Simulation summary

With GGA-PBEsol, we obtain for Fr2CsH3 [I4/mmm] (on the lattice of Fr2RbH3) an ε(0) of 10.6.
Calculations on Ga1 O7 Si2 Y1 [C2] with GGA-PBEsol yield an ε(0) of 10.7.
With GGA-PBEsol, we obtain for LaScGeO5 [C2/c] an ε(0) of 24.3.
Calculations on Na3Ag2AuF6 [C2/m] (-1.6% biaxial strain in the (001) plane) with r²SCAN yield an ε(0) of 5.4.
With GGA-PBEsol, we obtain for ordered Ba0.25Sr0.75O2 [Immm] an ε(0) of 17.0.
With GGA-PBEsol, we obtain for Ca1 S3 [P-421m] an ε(0) of 20.4.
With r²SCAN, we obtain for zircon-type LuVO4 [I41/amd] (+2% strain applied along the [110] axis) an ε(0) of 11.6.
Calculations on Ag1 Li2 P1 S4 [I-42m] with GGA-PBEsol yield an ε(0) of 7.9.